| Compound | Space group | Case | Theory | Result |
|---|---|---|---|---|
| Al2 Te6 Zn3 | R3 | - | r2SCAN+rVV10 | r2SCAN-BTE κl ∥ a at 300 K 4.63 W/m-K; κph(300 K) parallel to b from the Peierls–Boltzmann equation at the r²SCAN level 4.63 W/m-K; lattice thermal conductivity along [001] at 300 K obtained by solving the BTE with r2SCAN force constants 4.95 W/m-K; phonon mean free path at which the normalized cumulative κL reaches 0.5 (BTE with r2SCAN, T = 300 K) 121.3 nm; directionally averaged lattice thermal conductivity κl at 300 K for a monoisotopic composition (Peierls–Boltzmann equation, r2SCAN) 4.82 W/m-K; Γ_4ph/Γ_total of heat-carrying phonons at 300 K (r2SCAN, BTE) 8.7 % |
| Hg2GeSiAs4 | I-4 | (101) surface | r2SCAN+rVV10 | surface energy 0.71 J m⁻² |